Simulation summary

## ordered Zr0.5Ti0.5N (C2/m, monoclinic)
DFT (r2SCAN) results
mean interatomic distance between zirconium and its 6 nearest neighbouring atoms: 2.243 Å

## Zr2GeSiO8 (Pm, monoclinic)
DFT-PBEsol results
mean interatomic distance between zirconium and its 6 nearest neighbouring atoms: 2.067 Å

## Zr2CN (C2/m)
DFT (r2SCAN) results
mean interatomic distance between zirconium and its 6 nearest neighbouring atoms: 2.325 Å